Calculated properties

CH₃CHCH₂(ads) → CH₂CHCH₂(ads) + H(ads) on Al-terminated θ-phase CuAl₂(001) was studied in optB88-vdW//rev-vdW-DF2 (remark: not checked against measurements), where its reaction energy with each species adsorbed separately equals 0.16 eV.
The reaction [C2H3O2]* + MoO2Br2 → Br* + [C2H3O2]MoO2Br at a full inhibitor layer of acetic acid (bound by AcOH + OH* → C2H3O2* + H2O; 3.4 per nm²) on a-SiO₂ slab with 4.1 surface OH per nm² (1.45 nm² cell) was studied in r2SCAN+rVV10 (remark: not checked against measurements; one patch of a glass that a learned potential made; the slab has a lower form), where its reaction energy to the fully separated products, referenced to the separated reactants equals 0.78 eV.
Within optB88-vdW//rev-vdW-DF2, CH₃C(C)CCH* → CH₃CC* + CHC* on Ru(0001) (remark: not checked against measurements) is found to have a reaction energy with each species adsorbed separately of 0.12 eV.
Within r2SCAN+rVV10//rev-vdW-DF2, the step from cyclo[CCH₂CH(O)CHCHCH]* and O* (initial state) to cyclo[CCHCH(O)CHCHCH]* and OH* (final state) on the Mo(110) facet (remark: not checked against measurements) is found to have a reaction energy with each species adsorbed separately of 0.90 eV.
NiCl₂* + SiCl₃* -> NiCl* + SiCl₄* on Ni/Si-terminated NiSi (111) was studied in r2SCAN+rVV10//rev-vdW-DF2 (remark: this method puts whole depositions too far uphill), where its reaction energy with each species adsorbed separately equals 0.89 eV.
Within r2SCAN+rVV10//rev-vdW-DF2, AlH(CH₃)₂Cl* + Rh(CO)₂* -> Rh(CH₃)(CO)₂* + AlH(CH₃)Cl* on Al/Rh-terminated RhAl (110) (remark: this method puts whole depositions too far uphill; a bond is so stretched that an adsorbate may be little more than its pieces) is found to have a reaction energy with each species adsorbed separately of 0.30 eV.
Within RPBE//r2SCAN+rVV10, the etch step Br2(g) → Br (on 1 N) + Br (on 1 Si), with the surface's N-Si parted (Br2 breaking its Br-Br bond) on β-Si₃N₄(101̄0) (clean surface) (1.32 nm² cell) (remark: not checked against measurements) is found to have an E(product) − E(separated reactants) of -2.47 eV.
Within r2SCAN+rVV10, the reaction HfCp(NMe2)3 → C11H22HfN3* + H* (by C-H scission; HfCp(NMe2)3 = (cyclopentadienyl)tris(dimethylamido)hafnium) at a full inhibitor layer of trimethoxy(phenyl)silane (bound by SiPh(OMe)3 → SiC9H13O3* + ½ H2; 1.3 per nm²) on W(110) (clean surface) (1.48 nm² cell) (remark: not checked against measurements; other bonds change too) is found to have an adsorbed-product state energy with respect to the isolated reactants of -1.82 eV.
Within optB88-vdW//rev-vdW-DF2, the reaction Al(C2H5)(Cp)* → Al(C2H5)* + (Cp)* on Al-terminated Al3Ta(110) (remark: this method puts whole depositions too far uphill) is found to have a reaction energy with each species adsorbed separately of 0.06 eV.
The reaction [C4H9O3P]H* + MoO2Cl2 → [C4H9O3P]MoO2Cl* + HCl at a full inhibitor layer of butylphosphonic acid (bound by BuPO3H2 + OH* → PC4H10O3* + H2O; 3.4 per nm²), less one molecule per cell, on amorphous MoO₃ slab with a surface OH density of 4.1 per nm², modeling the native oxide on molybdenum (1.46 nm² cell) was studied in r2SCAN+rVV10 (remark: not checked against measurements; one patch of a glass that a learned potential made; the reference layer relaxed to a lower form), where its adsorbed-product state energy with respect to the isolated reactants equals -0.51 eV.
Within optB88-vdW//r2SCAN+rVV10, the reaction N-H* + BCl3 → N-BCl2* + HCl on a-Si₂N₂O with mixed termination (1.7 NH₂ + 3.4 OH + 3.4 NH per nm²) (1.18 nm² cell) (remark: not checked against measurements; its edge-sharing tetrahedra may be unusually reactive; one patch of a glass that a learned potential made; the slab has a lower form) is found to have a reaction energy to the fully separated products, referenced to the separated reactants of -0.48 eV.
the reaction SiH2N(C(CH3)(NCH3))(CH3)* → SiHN(C(CH3)(NCH3))(CH3)* + H* on Sc/Si-terminated ScSi(010) (axes c < a < b) was studied in r2SCAN+rVV10//rev-vdW-DF2 (remark: not checked against measurements; the program warned about an electronic state), where its reaction energy with each species adsorbed separately equals -0.26 eV.